{"compound": "orthorhombic gallia (Ga₂O₃)", "space_group": "Pnma, #62", "system": "+2.25% uniaxial strain along [100], other dimensions held", "method": "TPSSh", "theoretical lowest direct bandgap [eV]": 2.724, "measured": "unstrained Ga2O3 (β, C2/m): smallest direct gap 4.9 eV (ARPES)"}
{"compound": "Zn4SbP3I4", "space_group": "Cm", "method": "r2SCAN+D3(BJ)", "remark": "doubtful: the gap is so narrow that the bands may be crossed or inverted", "theoretical lowest direct bandgap [eV]": 0.080}
{"compound": "tetragonal C₈H₃₂N₄O₁₆P₄", "space_group": "I-4, #82", "method": "r2SCAN", "theoretical lowest direct bandgap [eV]": 6.211}
{"compound": "rhombohedral Cd₅Mg₂Te₇", "space_group": "R3m, #160", "system": "+2.25% biaxial strain in the (0001) plane, other dimensions held", "method": "HSE06", "theoretical lowest direct bandgap [eV]": 1.657, "E_strain [meV atom⁻¹]": 8.876, "⟨σ_∥⟩ (tension positive) [GPa]": 1.877}
{"compound": "BaAgPSe4", "space_group": "I-4", "system": "on the lattice of BaAgPS4", "method": "PBEsol", "remark": "doubtful: it relaxed to a cell whose proportions differ from the given one's by over 8%", "theoretical lowest direct bandgap [eV]": 1.018}
{"compound": "tetragonal Nb₂TaSr₄LiO₁₂", "space_group": "I4/mmm, #139", "method": "evGW@r2SCAN", "theoretical lowest direct bandgap [eV]": 5.084}
{"compound": "Lu2CCl2", "space_group": "R-3m", "system": "at 3 GPa", "method": "r2SCAN+D4", "theoretical lowest direct bandgap [eV]": 1.306}
{"compound": "trigonal Sn₂CaS₃", "space_group": "P-3m1, #164", "system": "at 1.5 GPa", "method": "WC", "theoretical lowest direct bandgap [eV]": 0.413}